{"formula": "zinc cadmium oxide (ZnCd3O4)", "sg": "Pm-3m", "xc": "r2SCAN meta-GGA", "ρ_calc [g/cm3]": 7.851, "nearest-neighbor distance averaged over all atoms [Å]": 2.311, "length of lattice vector a [Å]": 4.621, "mean Cd–neighbor distance (6 nearest neighbors) [Å]": 2.311, "mean Zn–neighbor distance (6 nearest neighbors) [Å]": 2.311}
{"formula": "Si7C", "sg": "Amm2", "case": "neutral O interstitial, 32-atom cell", "xc": "GFN1-xTB (tight binding)", "N(E) within ~0.4 eV of EF [states/eV per atom]": 0.165}
{"formula": "cuprite-structure Ag2O", "case": "neutral vacant O site, 48-atom cell, O-rich", "xc": "DFT-LDA", "formation enthalpy [eV]": 0.77}
{"formula": "FeS", "sg": "Pnma", "case": "(001) surface, 8.4 Å film", "xc": "GGA-PBE", "remark": "doubtful", "N(E) within ~0.2 eV of EF [states/eV per atom]": 1.025}
{"formula": "BiSb3Se2Te4", "sg": "Cm", "case": "neutral Bi-on-Sb antisite defect (site 2 of 3), 30-atom cell, from the pure elements", "xc": "PBE+D3(BJ)", "formation enthalpy [eV]": -0.27}
{"formula": "zinc-blende ZnSe", "sg": "F-43m", "case": "neutral O interstitial, 32-atom cell, Se-rich", "xc": "GGA-PBE", "formation enthalpy [eV]": 0.23}
{"formula": "copper chromium sulfide (CuCrS2)", "sg": "R3m", "case": "(11-20) slab, 5.3 Å film", "xc": "LDA+U", "remark": "doubtful: it includes the strain energy of another functional's geometry", "surface energy [J m-2]": 0.95}
{"formula": "wurtzite MgO(11-20)", "case": "13.2 Å film", "xc": "r2SCAN+D4", "surface energy [J m-2]": 1.63, "lab value": "MgO (Fm-3m): surface energy = 1.2 J/m² (298 K)"}
{"formula": "indium manganese oxide (InMnO3)", "sg": "P6_3/mmc", "case": "neutral In-on-Mn antisite defect, 30-atom cell", "xc": "GGA-PBEsol", "remark": "not the ground state", "mean outward displacement of first-shell atoms from the defect site [Å]": 0.135, "largest displacement of a host atom [Å]": 0.169}
{"formula": "NbWTe4", "sg": "P-6m2", "case": "P substituting for Te (next to 3 W), 1 in 16", "xc": "rev-vdW-DF2", "substitution energy [eV]": 0.32}
{"formula": "TiCrN2", "sg": "P4/mmm", "case": "(110) surface, 6.2 Å film", "xc": "HSE06 hybrid DFT", "calculated electronic band gap [eV]": 0.00}
{"formula": "GeSi3Ti2", "sg": "C222_1", "case": "Al at the Ge position, 1 in 4", "xc": "RPBE", "N(E) within ~0.4 eV of EF [states/eV per atom]": 0.390}
{"formula": "cubic perovskite O3SrTi", "case": "La at the Sr position, 1 in 8", "xc": "r2SCAN meta-GGA", "length of lattice vector a [Å]": 3.916, "avg. dopant–NN distance (12 neighbors) [Å]": 2.724, "relative change in volume per atom [%]": 0.238}
{"formula": "PdSSe", "sg": "P2_1/c", "case": "Sb at the S position, 1 in 8", "xc": "r2SCAN meta-GGA", "remark": "doubtful: it includes the strain energy of another functional's geometry", "substitution energy [eV]": 0.31}
{"formula": "C15 Fe2Hf", "case": "Mn at the Fe position, 25% Mn", "xc": "GGA-PBE", "N(E) within ~0.4 eV of EF [states/eV per atom]": 0.892, "spin polarisation in the vicinity of the Fermi level [%]": 14.40, "net spin magnetisation per cell [μB]": 5.959, "highest spin moment of any atom [μB]": 1.918}
{"formula": "α-quartz-type BeF2", "case": "S at the F position, 1 in 18", "xc": "r2SCAN meta-GGA", "avg. dopant–NN distance (2 neighbors) [Å]": 2.109}
{"formula": "Ba4Cl3Mg2P3", "sg": "C2/m", "xc": "SevenNet-0 (machine-learned potential)", "volume per atom [Å^3/atom]": 32.7}
{"formula": "zinc-blende GaAs", "sg": "F-43m", "case": "neutral Ga vacancy, 32-atom cell, Ga-rich", "xc": "GGA-PBE", "remark": "doubtful: it includes the strain energy of another functional's geometry", "formation enthalpy [eV]": 3.08}
{"formula": "PbBi2Se4", "sg": "R-3m", "case": "sheet, 1 layer", "xc": "rev-vdW-DF2", "electron affinity (EA) [eV]": 5.23}
{"formula": "magnesium cadmium oxide (MgCd3O4)", "sg": "Cm", "case": "(0 1 0) slab, 5.3 Å film", "xc": "r2SCAN meta-GGA", "electron affinity (EA) [eV]": 4.33}
{"formula": "Al2NP(11-20)", "sg": "P3m1", "case": "6.9 Å film", "xc": "DFT-LDA", "E_vac − E_VBM [eV]": 5.42}
{"formula": "TiO2-II", "sg": "Pbcn", "case": "(100) surface, 4.6 Å film", "xc": "DFT-LDA", "surface energy [J m-2]": 1.59, "lab value": "TiO2 (rutile, P42/mnm): mean surface energy = 2.2 J/m² (surface enthalpy)"}
{"formula": "yavapaiite-type BaGeO8P2", "case": "F at the O position (4-fold site), 1 in 24", "xc": "GGA-PBEsol", "length of lattice vector a [Å]": 8.064, "b lattice parameter [Å]": 5.189, "length of lattice vector c [Å]": 7.696, "average distance from the dopant site to its nearest neighbor [Å]": 1.629, "relative change in volume per atom [%]": 2.513}
{"formula": "silver indium gallium telluride (Ag2InGaTe4)", "sg": "I-4", "xc": "SevenNet-l3i5 (machine-learned potential)", "θD from elastic constants [K]": 153.0}